Simulation summary

a-SiO₂ after densification, one NO molecule, permeation bottleneck of one glass cell, within a ring comprising 8 silicon and 8 oxygen atoms, nearest atom of the undisturbed matrix 2.05 Å from the centre, shortest contact 2.46 Å, O to O by PBE0-D3(BJ) on r2SCAN+rVV10 geometries (remark: not checked against measurements; the glass is a bond-switching model; the search can miss sites where the gas takes an electron or reacts) → bottleneck energy of the easiest permeation path through the glass, relative to the permeant in vacuum 1.79 eV, overall diffusion barrier along the optimal minimum-energy path (MEP) through the glass, referenced to the lowest-energy site 1.81 eV